Laves phase CsBi2 (space group Fd-3m) / revPBE+D3(BJ) (remark: doubtful) / D(E) averaged from about 0.2 eV below to about 0.2 eV above E<sub>F</sub> 0.728 states/eV per atom
SnGeSe2 (space group R-3m), -0.5% biaxial strain in the (0001) plane / PBE / V/N 25 Å³/atom